Simulation summary

Calculations on BiBaSbO6 (space group P312) with r²SCAN yield an E_form of -1.8 eV/atom.
With r²SCAN, we obtain for Ti3PbO7 (space group P21/m) a V/N of 12 Å3/atom.
Calculations on Ti4N3 (space group Cmmm) with r²SCAN yield a ρ of 5.17 g/cm^3, a ΔE vs. competing phases of 14 meV/atom, a cohesive energy per atom of 6.48 eV/atom and a total DOS at the Fermi energy of 0.52 per eV per atom.
Calculations on Mo3Ba4Se7 (space group Fm-3m) with r²SCAN yield a calculated band gap of 1.0 eV.